When a Zn atom (bonded to 4 O) of gaseous bis(acetylacetonato)zinc (Zn(acac)2) (isolated molecule) is calculated with r2SCAN on r2SCAN+rVV10 geometries, the Bader atomic charge q(Zn) in the electronic ground state is 1.37 e and the Bader charge of Zn with the core hole (hole charge included) is 1.98 e.

We ran r2SCAN+rVV10 on Sc-substituted GaN in the layered hexagonal phase, kept flat, with Sc at 16.7% cation-site occupancy (on a wurtzite-phase (0001) template at +2% epitaxial strain, single quasirandom Ga40Sc8N48 supercell) and found that its effective CN of Ga is 3.3, its mean bond distance of Ga to its bonded neighbours is 1.899 Å, its effective CN of Sc is 4.2, its mean bond distance of Sc to its bonded neighbours is 2.074 Å, its effective CN of N is 3.3 and its mean bond distance of N to its bonded neighbours is 1.921 Å.

We ran optB88-vdW//rev-vdW-DF2 on AlH2* → AlH* + H* on Ru(0001) (remark: this method puts whole depositions too far uphill) and found that its ΔEr (each adsorbed species calculated separately) is -0.05 eV.

When the reactant complex of the gas-phase reaction Hf(N(CH3)2)3Cp + HOSiH2OSiH2OH → Hf(OSiH2OSiH2OH)(N(CH3)2)3 + CpH (singlet; path: proton relay through the neighboring OH; second reactant: a molecular model of a pair of neighbouring silanols; surface modeled: silica) is calculated with PW6B95-D3(BJ)//ωB97X-D3(BJ) (remark: not checked against measurements), the enthalpy relative to the separated reactants at 298 K is -84.0 kJ mol⁻¹.

We ran r2SCAN+rVV10 on the AlCl3/amorphous HfO2 adsorption system with a bare substrate (molecularly adsorbed at 0.84 per nm²) (remark: one small patch, and a learned potential made the glass) and found that its shortest Cl_ads–Hf_surf bond distance is 2.65 Å, its shortest Al_ads–O_surf bond distance is 1.73 Å and its largest Δd(Al-Cl) on adsorption is 0.195 Å.

When polar orthorhombic (Pca21) Hf0.5Zr0.5O2 with Al on 6.25% of the cation sites and compensating vacancies on 1.56% of the O sites ((001) film at -3% biaxial strain, one quasi-random Hf15Zr15Al2O63 cell, uniform polarization reversal through the tetragonal structure) is calculated with DFT-r2SCAN (remark: the same calculation in r2SCAN+rVV10 missed its lab check; real films switch at far lower fields), the Ec,int from the path's maximum slope, forward direction is 11.5 MV/cm and the ideal coercive field from the steepest point of the switching energy profile, backward is 9.7 MV/cm.

We ran DFT-PBEsol on antipolar orthorhombic (Pbca) HfO2 with Sm on 18.8% of the cation sites and compensating vacancies on 4.69% of the O sites (stress-free, one quasi-random Hf26Sm6O61 cell) (remark: not checked against measurements; the polar phase is strongly distorted; a more distorted form of the stress-free antipolar phase is lower) and found that its ΔE vs. Pca2_1 is 5.5 meV per formula unit.

When a Ga atom (neighbours O at 1.90, 1.90, 1.96, 2.00 and 2.01 Å; nearest metal In at 3.12 Å) in InGaZnO4 (amorphous) (defect-free, melt-quenched sample 4) is calculated with DFT-r2SCAN (remark: not checked against measurements; a learned potential made the glass), the initial-state Ga 1s core-level binding energy shift relative to the Ga average in the defect-free film is -0.09 eV.

We ran DFT-HSE06 on an indium substitutional on silicon in 4H-SiC (4H polytype, charge 0, spin 1/2, on the hexagonal site of Si, about C1 symmetry, nucleus: C with 4 Si at 1.89 to 1.90 Å, 2.89 Å from the atom with the most spin) and found that its A_iso(¹³C) is 11.1 MHz, its axial component b of the carbon-13 hyperfine tensor (A∥ = a + 2b) is 11.5 MHz, its spin density integrated over the atom's Voronoi cell is 0.101 electrons, its Ns↑ − Ns↓ in the atom's PAW sphere is 0.004 electrons and its atomic p spin population ρp (PAW sphere) is 0.063 electrons.

We ran RPBE on rescaled r2SCAN geometries on a freestanding (110) thin film (t = 1.21 nm) of Rh in #225 (slab of 9 atomic layers, ordered O adlayer (9.8 atoms/nm²) on the top surface) (remark: not checked against measurements) and found that its adsorption energy per O atom relative to ½ O2 (negative = bound, no ZPE) is -1.38 eV.

We ran DFT-HSE06 on a bromine substitutional on selenium in α-As2Se3 (4e Wyckoff site, 2 As neighbours, mean distance 2.43 Å) (remark: this method missed its lab check on levels) and found that its ZPL (h⁺ capture at q = 0) is 1.09 eV, its structural relaxation energy after a defect of charge 0 captures a hole is 0.51 eV, its average phonon energy for hole capture in charge state 0 is 11 meV, its lower-bound estimate of the Huang–Rhys parameter S for hole trapping in charge state 0 is 44.9, its classical nonradiative hole-trapping barrier (defect charge 0 before capture) is 0.16 eV and its photoluminescence peak energy for radiative recombination of a valence-band hole with the defect in charge state 0 is 0.58 eV.

When slip by 1/2[1-10] on the (111) plane in Si in #227 (shuffle set, free-electron concentration of 2×10²⁰ cm⁻³) is calculated with LDA on r2SCAN geometries (remark: not checked against measurements), the unstable stacking fault energy γ_usf with relaxation only normal to the slip plane is 1468 mJ/m².

We ran DFT-r2SCAN on HfO2 (polar orthorhombic, Pca2_1) co-doped with La on 6.25% and Si on 3.12% of cation sites, with charge-compensating vacancies on 1.56% of the O sublattice (zero pressure, one Hf29La2SiO63 SQS) (remark: not checked against measurements; a more distorted form of the stress-free polar phase is lower) and found that its tr(ε∞)/3 is 4.61.

We ran HSE06 on r2SCAN geometries on an In atom (bonded to 6 O; 3.40 Å from the defect) at an O vacancy holding two H (charge 0; as two H on metals; the missing O was bonded to 1 In, 1 Ga and 2 Zn; nearest metals In at 1.9 Å, Ga at 2.0 Å, Zn at 2.1 Å, Zn at 2.2 Å and Zn at 3.6 Å) in amorphous In-Ga-Zn oxide (In:Ga:Zn = 2:1:1) (remark: such values missed their lab check, which had only other elements; a learned potential made the glass) and found that its C_Q (e²qQ/h) of ¹¹⁵In is -330 MHz.

When the reactant complex of the gas-phase reaction MoO2Br2 + cyclo[OSiH2OSiH2OSiH2OSiH2] → MoO2(OSiH2OSiH2OSiH2OSiH2Br)Br (singlet; second reactant: a molecular model of a siloxane ring of four Si; surface modeled: silica) is calculated with ωB97M-V//ωB97X-D3(BJ) (remark: not checked against measurements), the enthalpy relative to the separated reactants at 298 K is -27.3 kJ mol⁻¹.

When single Au atom on freestanding pristine monolayer ZrS2 in the 1T phase is calculated with HSE06+rVV10 on r2SCAN+rVV10 geometries (remark: the same calculation in r2SCAN+rVV10 missed its lab check; may not be converged), the E_bind at the most favourable binding site, free-atom reference, positive when bound is 1.37 eV and the ETS − E_free atom for penetration through the sheet is 0.71 eV.

We ran r2SCAN-D4//ωB97X-D3(BJ) on fragmentation of a free FeBr molecule into Fe⁺ + Br⁻ by inelastic electron scattering (remark: not checked against measurements; a ground state's spin is unsure) and found that its minimum energy thermochemically required for the reaction at 0 K is 7.72 eV.

When an ordered monolayer of the thiol C2H6S (R-SH → RS* + ½ H2, R = ethyl) on clean silver (111) surface (areal density 5.56 nm⁻², 2-molecule supercell) is calculated with r2SCAN+rVV10 on rev-vdW-DF2 geometries (remark: this kind of calculation missed its lab check; without the metal adatoms that real thiolates bind; such changes were mostly too negative), the work function shift relative to the uncoated surface is -0.50 eV.

We ran ωB97M-V//r2SCAN+rVV10 on the reaction O-H* + O-AlMeCl* → (O)2AlCl* + CH4 (later ligand exchange; following O-H* + AlMe2Cl → O-AlMeCl* + CH4; the grafted Al is bonded to one O and two OH of the surface) on hydroxylated α-Al2O3(0001) surface (15.3 bridging OH nm⁻²) (surface cell area 1.37 nm²) (remark: r2SCAN+rVV10 missed its lab check on barriers) and found that its activation energy is 0.70 eV and its energy barrier of the reverse surface reaction, from adsorbed products is 2.18 eV.

We ran rev-vdW-DF2//r2SCAN+rVV10 on the reaction C2H3O2* + H* → AcOH at a full inhibitor layer of acetic acid (bound by AcOH + NH2* → C2H3O2* + NH3; 4.3 per nm²) on amorphous Si3N4 with 4.3 NH2 and 4.3 NH per nm² (1.16 nm² cell) (remark: r2SCAN+rVV10 missed its lab check on layers' densities and losses; its edge-sharing tetrahedra may be unusually reactive; one patch of a glass that a learned potential made; the slab has a lower form) and found that its E_rxn, adsorbed final state is 1.85 eV, its reaction energy after desorption of the gaseous product is 3.84 eV and its byproduct desorption energy, E_des is 1.99 eV.

We ran transition-state theory on rev-vdW-DF2//r2SCAN+rVV10 (no better than guessing on published processes) on the initial uptake of Mo(CO)6 with no inhibitor on bare Mo(110) versus amorphous SiO2 with 4.1 F per nm² (precursor at 10 Pa) (remark: this method missed its lab check on sticking probabilities; first steps on ideal surfaces, not a film's selectivity; one patch of a glass that a learned potential made; the slab has a lower form; this approach missed its lab check on selectivity; uptake on Mo(110) may be too high; uptake on fluorinated SiO2 may be too low) and found that its log10 of the uptake rate on Mo(110) over that on fluorinated SiO2 (150 °C) is 17.0, its log10 of the uptake rate on Mo(110) over that on fluorinated SiO2 (250 °C) is 14.3 and its log10 of the uptake rate on Mo(110) over that on fluorinated SiO2 (350 °C) is 12.4.

When an iridium interstitial in zinc-blende GaAs (spin-polarized, total moment 2 μB at charge state +1 and 1 μB at charge state 0, not the lowest-energy structure but a metastable one at charge state +1) is calculated with HSE06 + one-dimensional multiphonon theory (remark: the spin is unsure; from an extrapolated curve; such values missed their lab check badly, and real capture can be far faster), the hole trapping cross-section at 300 K, direct multiphonon mechanism, trap charge 0 before capture is 7.6e-15 cm², the hole trapping cross-section at 150 K, direct multiphonon mechanism, trap charge 0 before capture is 1.1e-14 cm², the hole trapping cross-section at 450 K, direct multiphonon mechanism, trap charge 0 before capture is 5.7e-15 cm², the Cp (300 K, direct multiphonon capture, defect charge q = 0 before capture) is 1.2e-07 cm³/s and the activation energy of the hole capture cross section near 300 K for charge state 0 is -0.02 eV.

When the elementary step Si2H6* + I* → SiH3SiH2* + HI* on TiSi(210) with Si termination (b < c < a setting) is calculated with optB88-vdW//rev-vdW-DF2 (remark: the same calculation in rev-vdW-DF2 missed its lab check; an adsorbate has partly split; the barrier may be far too high, as the path may not begin at the reactant's lowest pose; only an estimate, as no saddle converged), the activation energy relative to the separately adsorbed reactants is 2.03 eV.

We ran transition-state theory on r2SCAN+rVV10 on the reaction [C2H5O]* + HfCp2Me2 → Me* + [C2H5O]Hf(C5H5)2Me (HfCp2Me2 = bis(cyclopentadienyl)dimethylhafnium) at a full inhibitor layer of ethanol (bound by EtOH → C2H5O* + ½ H2; 6.7 per nm²), less one molecule per cell, on pristine W(110) (1.48 nm² slab cell, gas phase at 10 Pa) (remark: not checked against measurements; a higher saddle may lie on the way; an inhibitor lifts off the surface, over an unknown barrier; from a constrained structure, not a true saddle; includes a rearrangement of the surface; the reference layer relaxed to a lower form; the top may be a constrained point on the way into the layer; with estimated vibrations) and found that its Arrhenius activation energy at 250 °C, relative to the adsorbed state is 2.23 eV, its base-10 logarithm of the Arrhenius A factor for reaction from the adsorbed precursor state in s⁻¹ at 250 °C is 10.0, its log10 of the rate constant from the adsorbed state in s⁻¹ at 250 °C is -11.5, its log10 of the backward rate constant (s⁻¹) at 250 °C is -13.1 and its log10 of the reaction probability at 250 °C is -23.6.